Formula	Space group	Case	Theory	Remark	Result
ceria (CeO$_2$)	-	Au interstitial defect	HSE06	this charge state isn't settled	distance from the Au atom to its nearest neighbour, O (charge -1) 2.45 Å
Zr segregant at the coincidence interface between Ir(111) and β-Si$_3$N$_4$(0001)	-	solute coverage 1 atom per 1.60 nm², 25:3 coincidence cell, 30° rotation, Si$_3$N$_4$ strained 3.2% and 3.2%	r2SCAN	this method missed its lab check; an idealized interface, with no sites tried inside the Si3N4; the fracture surfaces are metastable; includes a transfer of charge that parted faces wouldn't have	Rice-Wang change in the work of separation per solute atom (negative if embrittling) (solute on the Si3N4 fracture surface) 2.56 eV; change in the work of separation per area (solute on the Si3N4 fracture surface) 0.26 J/m²
zincblende SiGe	No. 216	Mn atom occupying a Si lattice site, an ordered alloy, charge -2, spin 5/2, about Td symmetry, nucleus: Ge with 3 Si at 2.37 Å and 1 Mn at 2.46 Å, 2.46 Å from the atom with the most spin, mean of 4 alike	DD-PBE0 on HSE06 geometries	-	net spin on the atom (in its Voronoi cell) 0.034 electrons
dangling orbital on indium coordinated by two As and one O in the vicinity of the interface that Al$_2$O$_3$ forms with the In-terminated (001) surface of InAs	-	0.7 Å into the InAs from interface 2, the lower cation-terminated (001) face of InAs against Al2O3, total charge +1, reaction: In-H + H in a bond of the channel → bare In + H2	r2SCAN	one path at one site in one model; only H's modes are counted; not checked against measurements	zero-point correction to the forward barrier (with hydrogen) -0.068 eV; zero-point correction to the forward barrier (with deuterium) -0.048 eV; zero-point correction to the reverse barrier (with hydrogen) -0.135 eV; zero-point correction to the reverse barrier (with deuterium) -0.096 eV; zero-point correction to the reaction energy (with hydrogen) 0.067 eV; zero-point correction to the reaction energy (with deuterium) 0.048 eV